Calculated properties

gas-phase reaction Si(NHiPr)(OMe)3 → Si(NH2)(OMe)3 + propene | CCSD(T)//PBE0-D3(BJ) (remark: not checked against measurements) | reaction enthalpy at 298 K 66.2 kJ/mol
OH adlayer on the Al-terminated θ-CuAl<sub>2</sub>(001) surface, cell cross-section 1.46 nm^2 | r2SCAN+rVV10//rev-vdW-DF2 (remark: not checked against measurements; the surface itself rearranges) | mean formation energy per adsorbate (10.9 per nm², against H2O(g) and H2(g)) -1.72 eV
GaP(001) 2×2 surface under H coverage, reaction Al(CH3)3(g) + H* → Al(CH3)2* + CH4(g) (exchange with a surface group; the molecule's C atom bonds to the surface group's H atom, and the rest of the molecule stays on the surface) at a surface P atom, each dimer carrying one hydrogen atom, supercell area 1.18 nm² | r2SCAN+rVV10 (remark: not checked against measurements) | adsorption energy before reaction (negative if bound) -1.04 eV | reaction energy (from the separated reactants to the separated products) -0.88 eV | reaction energy (from the separated reactants to the adsorbed products, before desorption) -1.13 eV | desorption energy of the gaseous product 0.25 eV
α-phase Al<sub>2</sub>O<sub>3</sub>(0001) surface after hydroxylation, with an areal density of bridging OH of 15.3 nm⁻², reaction O-H* + SiH(NMe2)3 → O-SiH(NMe2)2* + HNMe2 (first ligand exchange), periodic surface cell, 1.37 nm² | rev-vdW-DF2//r2SCAN+rVV10 (remark: r2SCAN+rVV10 missed its lab check on barriers) | transition-state energy (relative to the separated reactants) 0.71 eV | reverse barrier (from the adsorbed products) 1.68 eV
bare ruthenium(0001), reaction [C2H3O2]* + HfCp2Cl2 → Cl* + [C2H3O2]Hf(C5H5)2Cl* (HfCp2Cl2 = dichlorobis(cyclopentadienyl)hafnium) at a full inhibitor layer of acetic acid (bound by AcOH → C2H3O2* + ½ H2; 7.6 per nm²), 10 Pa gas pressure, 1.57 nm² cell | transition-state theory on optB88-vdW//r2SCAN+rVV10 (remark: not checked against measurements; from a constrained structure, not a true saddle; the final products' energy is unknown; with estimated vibrations) | log10 of the net rate per site in s⁻¹, ignoring competing reactions (150 °C) -42.5 | log10 of the net rate per site in s⁻¹, ignoring competing reactions (250 °C) -34.8 | log10 of the net rate per site in s⁻¹, ignoring competing reactions (350 °C) -29.6
a-InGaZnO<sub>4</sub> at a low density of 5.53 g/cm³, Zn atom (bonded to 4 O; to 5 O without the defect; 3.37 Å from the defect) at an O vacancy holding two H (charge 0; as two H on metals; the missing O was bonded to 1 Ga and 2 Zn; nearest metals Zn at 1.7 Å, Ga at 2.2 Å, Zn at 2.6 Å, Zn at 3.3 Å and Ga at 3.7 Å) | r²SCAN (remark: such values missed their lab check; a learned potential made the glass; includes a lasting rearrangement of the glass) | quadrupole coupling C_Q of ⁶⁷Zn -22.4 MHz | field-gradient asymmetry η 0.67
alpha-cristobalite SiO<sub>2</sub> (101) surface bearing 4.9 F per square nanometre, etch step (*O)3SiF + CF3(g) → (*O)2SiF• + *OCF3 (CF3• breaking the Si-O back bond, from the O side), 1.63 nm^2 surface supercell | transition-state theory on HSE06-D3(BJ)//r2SCAN+rVV10 (remark: this method missed its lab check on barriers; semilocal DFT tends to lower or remove radicals' barriers) | log10 of the rate of crossing the barrier in s⁻¹ (from the gas at 1 Torr, per free site, 25 °C) -56.4 | log10 of the rate of crossing the barrier in s⁻¹ (from the gas at 1 Torr, per free site, 250 °C) -31.7 | log10 of the rate of crossing the barrier in s⁻¹ (from the gas at 1 Torr, per free site, 600 °C) -18.3 | log10 of the rate constant of crossing the barrier in s⁻¹ (from the adsorbed state, 25 °C) -48.1
the gas-phase dissociative electron attachment e⁻ + TaCl3I → TaCl2I + Cl⁻ | ωB97M-V//ωB97X-D3(BJ) (remark: not checked against measurements; a ground state's spin is unsure) | thermochemical threshold energy at 0 K 0.84 eV
bare (001) surface of C54-TiSi<sub>2</sub>, Zn atom (bonded to 2 C, and to 2 Si and 2 Ti of the surface) of intact adsorbed ZnEt2, areal coverage of 0.64 per square nanometer | r2SCAN+rVV10 (remark: the thin slab distorts; the surface is metastable, as it has a lower form) | bond length Zn-C 2.04 Å | bond length Zn-Si (to the surface) 2.42 Å | bond length Zn-Ti (to the surface) 2.76 Å | height above the adsorbate-free surface's top heavy atom 1.7 Å
molybdenum monophosphide [P-6m2, no. 187], interstitial aluminum (Al<sub>i</sub>) | RPBE on r2SCAN geometries (remark: not checked against measurements) | solution energy (against bulk Al) 4.55 eV
RuAl [Pm-3m], Pt on Al's site at the antiphase boundary on (110), with a shift of 1/2[1-11], after sliding sideways from the ideal structure | r²SCAN | Bader charge of Pt (on the site nearest the fault plane) -1.11 e | distance from Pt to its nearest atom (on the site nearest the fault plane) 2.606 Å | distance from Pt to its nearest atom (far from the fault) 2.61 Å | relaxation volume (far from the fault) 3.4 Å³
decomposition of surface-bound CH to atomic C and H on the aluminum-terminated (110) facet of Al<sub>3</sub>Ti | harmonic transition-state theory on r2SCAN+rVV10//rev-vdW-DF2 (remark: the same calculation in rev-vdW-DF2 missed its lab check on barriers) | log10 of the forward rate constant in s⁻¹ (200 °C) 0.3 | log10 of the forward rate constant in s⁻¹ (300 °C) 2.6 | log10 of the forward rate constant in s⁻¹ (400 °C) 4.2 | log10 of the backward rate constant in s⁻¹ (300 °C, per site at unit coverages) 9.2
isolated neutral Zn–Nb diatomic system, state: lowest found, energy reference: free atoms | scalar-relativistic LDA (remark: not checked against measurements) | interaction energy (0.3 Å apart) 7877.2 eV | interaction energy (0.35 Å apart) 5298.3 eV | interaction energy (0.4 Å apart) 3676.0 eV | interaction energy (0.45 Å apart) 2617.1 eV | interaction energy (0.5 Å apart) 1922.6 eV | interaction energy (0.6 Å apart) 1045.9 eV
the reactant complex of the gas-phase abstraction TiCpCl3 + CH3 → TiCpCl2 + CH3Cl, doublet | ωB97M-V//ωB97X-D3(BJ) (remark: not checked against measurements) | enthalpy at 298 K relative to the separated reactants -5.5 kJ/mol
amorphous InGaO_x (In/Ga = 2/1), O atom (bonded to 1 In and 2 Ga; 3.72 Å from the defect) at interstitial H (charge -1; as a hydroxyl; nearest metals Ga at 2.4 Å, In at 2.6 Å, In at 2.6 Å, Ga at 2.8 Å and In at 2.9 Å) | HSE06 on r2SCAN geometries (remark: such values missed their lab check; a learned potential made the glass; metals trap two of the electrons, and in HSE06 such forms are almost never as stable as charge +1) | quadrupole coupling C_Q of ¹⁷O 5.43 MHz
reaction TiCpCl3* + H* → TiCl3* + CpH* on N/Ti-terminated TiN(100) | rev-vdW-DF2 (remark: the saddle is only one stage's, and another may be higher; DFT didn't follow the whole path) | Ti-C distance in the transition state (breaking bond) 2.43 Å | C-H distance in the transition state (forming bond) 1.42 Å | magnitude of the transition state's imaginary frequency (rigid slab) 645 cm-1 | net Bader charge on the adsorbate in the transition state -0.80 e | zero-point correction to the forward barrier -0.04 eV